body-centered cubic K, at p = 1 GPa / DFT-LDA / density of states within about 0.2 eV of the Fermi level: 0.700 states/eV per atom / mean Fermi velocity: 8.237 10⁵ m/s / Drude plasma energy (mean over directions): 4.507 eV / resistivity times mean free path, ρλ (mean over directions): 19.32 10⁻¹⁶ Ω m² [measured: K (Im-3m) at ambient pressure: plasma energy 3.9 eV]